First-principles data

Measurements on Te (hexagonal-rhombohedral, metallic, P3121) at ambient pressure find a density of 6.24 g/cm³. Measurements on Te (trigonal, P3121) at ambient pressure find a = 4.457, c = 5.929 Å (300 K). Within r2SCAN, Te (P3_121) (at 1 GPa) is found to have a lattice constant a of 4.457 angstrom, a c of 5.942 angstrom, a volumetric mass density of 6.218 g/cc, an average distance from each atom to its closest neighbor of 2.853 angstrom, a shortest Te nearest-neighbour distance of 2.853 angstrom and a maximum distance from Te to its first-shell neighbors of 2.853 angstrom.
Mg2CdZnTe4 (Cm) (+0.75% uniaxial strain along [010]) was studied in r2SCAN, where its lattice constant a equals 16.75 angstrom, its cell length b equals 4.554 angstrom, its c equals 7.804 angstrom, its volumetric mass density equals 4.646 g/cc, its average distance from each atom to its closest neighbor equals 2.733 angstrom and its shortest Te nearest-neighbour distance equals 2.672 angstrom.